Computed values

According to RPBE, the (01-1) surface of Ag4Co3ReTe16 (space group P-1) (slab: large) has a H adsorption energy (RPBE) of -0.12 eV, a Cl adsorption energy (RPBE) of -0.49 eV and a difference in energy of adsorption (H minus Cl) at the GGA-RPBE level of 0.37 eV.
According to r²SCAN+rVV10, GdBi16CrGe14Te48 (space group P31m) has a mean atomic volume of 33.8 Å³/atom.